Computed values

r²SCAN predicts that a nitrogen dangling bond with two Si neighbours and one Ga neighbour plus an added H atom, near the interface of Si3N4 grown on the polar faces of GaN (a-Si3N4/GaN(0001) Ga-face, interface 1, 1.3 Å into the a-Si3N4) (remark: one site in one model; a lower structure may be missing; a form with H as a separate proton is probably lower; not checked against measurements) has a H binding energy, EF at the top of the GaN valence band, reference interstitial H 1.8 Å into amorphous Si3N4, positive when bound of -1.07 eV.